{"compound": "PtAg3", "space_group": "Pm-3m", "system": "+1% uniaxial strain along [001]", "method": "EAM (force field)", "remark": "without LO-TO splitting", "top zone-centre optical mode [1/cm]": 192}